* trigonal InGa<sub>3</sub>Se<sub>4</sub> (P3m1), biaxial ε<sub>∥</sub> = -1.5%, (0001) plane: SevenNet-l3i5+D3(BJ) (machine-learned potential) lowest optical phonon at the zone centre (negative if imaginary) 18.02 cm⁻¹